Q: What does HSE06@PBE give for SrHI (space group P4/nmm)?
A: The calculated band gap is 4.11 eV.

Task: estimate the DFT (r2SCAN) result for a free-standing 2D crystal of BiScSTe$_2$ (+3% biaxial strain in its plane).
Answer: calculated band gap 1.10 eV